{"formula": "Heusler NbCo2Al", "sg": "Fm-3m", "case": "+1.6% biaxial strain in the (001) plane, other dimensions held", "xc": "r2SCAN", "average distance from each atom to its closest neighbor [Å]": 2.598, "d_min(Nb–first shell) [Å]": 2.598, "longest Nb bond length in the first coordination shell [Å]": 2.598}
{"formula": "SiO2", "sg": "P6322", "case": "+2.4% uniaxial strain along [0001], other dimensions held", "xc": "HSE06", "average distance from each atom to its closest neighbor [Å]": 1.613, "d_min(O–first shell) [Å]": 1.612, "longest O bond length in the first coordination shell [Å]": 1.621}
{"formula": "DyCoSi3", "sg": "I4mm, No. 107", "case": "constrained to the DyIrSi3 lattice", "xc": "PBEsol", "average distance from each atom to its closest neighbor [Å]": 2.416, "average distance from the Co site to its 5 nearest neighbors [Å]": 2.276}
{"formula": "Ru2Si", "sg": "P-62m", "case": "on the lattice of Pd2Si", "xc": "PBEsol", "average distance from each atom to its closest neighbor [Å]": 2.473, "avg. 1NN shell distance (Ru site) [Å]": 2.650}
{"formula": "Li2NaInCl6", "sg": "R3", "case": "on the lattice of Li2AgInCl6", "xc": "r2SCAN", "average distance from each atom to its closest neighbor [Å]": 2.517, "average distance from the Na site to its 6 nearest neighbors [Å]": 2.760}
{"formula": "Al4As3Sb", "sg": "R3m, No. 160", "case": "constrained to the Ga4As3Sb lattice", "xc": "r2SCAN", "average distance from each atom to its closest neighbor [Å]": 2.474, "average distance from the Al site to its 4 nearest neighbors [Å]": 2.508}
{"formula": "Mg2NF", "sg": "I41/amd, No. 141", "case": "under biaxial strain of +2% in the (110) plane, other dimensions fixed", "xc": "PBEsol", "average distance from each atom to its closest neighbor [Å]": 2.148, "d_min(Mg–first shell) [Å]": 2.148, "longest Mg bond length in the first coordination shell [Å]": 2.163}
{"formula": "In4BiSb3", "sg": "P-43m, No. 215", "case": "+2.4% [001] uniaxial strain, lateral dimensions fixed", "xc": "r2SCAN", "average distance from each atom to its closest neighbor [Å]": 2.878, "d_min(Bi–first shell) [Å]": 2.921, "longest Bi bond length in the first coordination shell [Å]": 2.921}